With r²SCAN+rVV10, we obtain for Cs2FeGaS4 (C2) a distance to the next valence band of its spin of 0.01 eV. With r2SCAN meta-GGA, we obtain for Fr2Pb2Ge2O7 (P-3m1) a field gradient Vzz (Fr) of 10.9 ×10²¹ V/m², a field gradient's asymmetry (Fr) of 0.00, a field gradient Vzz (Pb) of -29.8 ×10²¹ V/m², a field gradient's asymmetry (Pb) of 0.00, a field gradient Vzz (Ge) of 8.07 ×10²¹ V/m² and a field gradient's asymmetry (Ge) of 0.00. With r2SCAN meta-GGA, we obtain for Sr2Pd2Ga3 (C2/m) a shear modulus of 29.5 GPa, a Young's modulus of 76.9 GPa, a Poisson ratio of 0.30, a density of 6.42 g/cm³, a hydrostatic bulk modulus of 63.6 GPa and a universal anisotropy index of 1.4. With HSE06 hybrid DFT, we obtain for RbFe2F6 (Pnma) a computed band gap of 1.49 eV. Calculations on Rb3NaV2Cl9 (C2/m) with r²SCAN+U+rVV10 yield a Neel temperature of 31 K, a mean field temperature of 109 K, a Curie Weiss temperature of 62 K and a magnon bandwidth of 58 meV. Calculations on Cr5Si3 (I4/mcm) with r2SCAN meta-GGA yield a states at the Fermi level of 0.53 per eV per atom. With r²SCAN+rVV10, we obtain for C12H15NO6 (P21) a volume of 8.9 Å³/atom. With r²SCAN+rVV10, we obtain for Po2Se3S (C2/m) a mean Bader basin volume (Po) of 22.9 Å³, a mean Bader basin volume (Se) of 32.6 Å³ and a mean Bader basin volume (S) of 30.6 Å³. With r²SCAN+rVV10, we obtain for La6As5Te (C2/m) a bulk modulus of 70 GPa. With r2SCAN meta-GGA, we obtain for La3MgIn2 (P4/mmm) a field gradient Vzz (Mg) of 0.85 ×10²¹ V/m², a field gradient's asymmetry (Mg) of 0.00, a quadrupole coupling size (Mg) of 4.08 MHz, a highest NQR line (Mg) of 1.22 MHz, a field gradient Vzz (In) of -5.98 ×10²¹ V/m² and a field gradient's asymmetry (In) of 0.00. Calculations on Sr2CoInO5 (Cmc21) with r²SCAN+U shifted to the HSE06 gap yield a refractive index at 589 nm (along a) of 2.09, a refractive index at 589 nm (along b) of 2.10 and a refractive index at 589 nm (along c) of 2.09. Calculations on La2RuGa2 (C2/m) with r2SCAN meta-GGA yield a unscreened plasma energy of free electrons of 2.00 eV, a least unscreened plasma energy over polarisations of 1.84 eV, a lowest plasmon of 12.83 eV, a sunlight absorbed by an opaque piece of 43 %, a daylight through a 10 nm film of 21 % and a width of hyperbolic range of 0.00 eV. With HSE06 hybrid DFT, we obtain for SrCoF6 (C2/m) a sizes of the largest moments within atomic spheres (Co) of 0.92 μB. With r²SCAN+U, we obtain for K6Na2MnW6O24·12H2O (R-3m) an electron density of states mass of 15 m_e, an effective density of conduction states at 300 K of 1.5e+21 per cm³, a distance to the next conduction band of its spin of 0.00 eV, a distance to the conduction bottom of the other spin of 0.74 eV, a hole mass of 13 m_e and a hole density of states mass of 4.1 m_e. With r²SCAN+rVV10, we obtain for Ba2AgP2 (C2/m) a computed least direct gap of 0.09 eV. With r2SCAN meta-GGA, we obtain for RaAl2Sb2O7 (R32) a field gradient Vzz (Ra) of 0.44 ×10²¹ V/m², a field gradient's asymmetry (Ra) of 0.00, a field gradient Vzz (Al) of -0.74 ×10²¹ V/m², a field gradient's asymmetry (Al) of 0.00, a quadrupole coupling size (Al) of 2.62 MHz and a highest NQR line (Al) of 0.786 MHz. With HSE06 hybrid DFT, we obtain for InZr3F15 (R-3c) a computed band gap of 7.95 eV. Calculations on Ca2BiMnO6 (P21/m) with r²SCAN+U yield a nearest neighbours (Mn–O) of 1.94 Å, a nearest neighbours (Bi–O) of 2.06 Å and a nearest neighbours (Ca–O) of 2.30 Å. With r2SCAN meta-GGA, we obtain for Sc6Zr2N (C2/c) a bulk modulus of 75 GPa. Calculations on Ti2PdPt (Cmmm) with r2SCAN meta-GGA yield a states at the Fermi level per eV per atom of its element (Ti 3d) of 1.01, a states at the Fermi level per eV per atom of its element (Pd 4d) of 0.24 and a states at the Fermi level per eV per atom of its element (Pt 5d) of 0.23. Calculations on Li2BaV2O7 (R32) with HSE06 hybrid DFT yield a computed band gap of 5.11 eV. With r²SCAN+rVV10, we obtain for Cs2PCl7 (Fm-3m) an electron density of states mass of 0.44 m_e, an effective density of conduction states at 300 K of 7.3e+18 per cm³, a distance to the next conduction band of 3.93 eV, a hole mass of 1.2 m_e, a hole density of states mass of 9.7 m_e and an effective density of valence states at 300 K of 7.5e+20 per cm³. With r2SCAN meta-GGA, we obtain for LaRh2Al3 (P6/mmm) a field gradient Vzz (Al) of -2.95 ×10²¹ V/m², a field gradient's asymmetry (Al) of 0.87, a quadrupole coupling size (Al) of 10.5 MHz and a highest NQR line (Al) of 2.83 MHz. With r2SCAN meta-GGA, we obtain for UAu2 (P6/mmm) an interband ε2 (0.5 eV) of 54, an interband ε2 (0.75 eV) of 60, an interband ε2 (1 eV) of 51, an interband ε2 (1.25 eV) of 40, an interband ε2 (1.5 eV) of 30 and an interband ε2 (2 eV) of 20. With r2SCAN meta-GGA, we obtain for Na6CdF8 (Fm-3m) a distance to the next valence band of 0.00 eV. With r2SCAN meta-GGA, we obtain for Ba6MgAg2 (Immm) an electrons per atom (filled shells, Ba 5p) of 6.0, a band centre from the Fermi level (filled shells, Ba 5p) of -14.60 eV, an electrons per atom (filled shells, Ag 4d) of 9.9 and a band centre from the Fermi level (filled shells, Ag 4d) of -4.94 eV. Calculations on TaRuSi (Ima2) with r2SCAN meta-GGA yield an absorption of a small sphere in water (400 to 700 nm) of 9.8 μm²/μm³ and an absorption of a small sphere in water (700 to 1350 nm) of 3.9 μm²/μm³. Calculations on InAlO3 (Pnma) with r²SCAN shifted to the HSE06 gap yield a refractive index at 589 nm (along a) of 1.96, a refractive index at 589 nm (along b) of 1.95 and a refractive index at 589 nm (along c) of 1.97. With r²SCAN+SOC, we obtain for La4Ga2O9 (P21/c) a valence spin splitting of 0.00 meV, a valence spin splitting coefficient α of 0.00 eV Å, a conduction spin splitting of 0.00 meV and a conduction spin splitting coefficient α of 0.00 eV Å. With HSE06 hybrid DFT, we obtain for ordered Sr0.25Ca0.75F2 (Pm-3m) a computed band gap of 9.23 eV. With r2SCAN meta-GGA, we obtain for Ti2NiIrCu2Ga2 (P-4m2) a volume of 13.4 Å³/atom. With r²SCAN+U, we obtain for Li3CrO4 (lithium chromate(V)) (P212121) an energy of formation of -2.17 eV/atom.